DFT results

r2SCAN+rVV10 run on Ni3Ta4Te16 (C2/m, monoclinic) finished: Bader volume averaged over Ni sites = 12.9 Å3, Bader volume averaged over Ta sites = 14.8 Å3, Bader volume averaged over Te sites = 32.0 Å3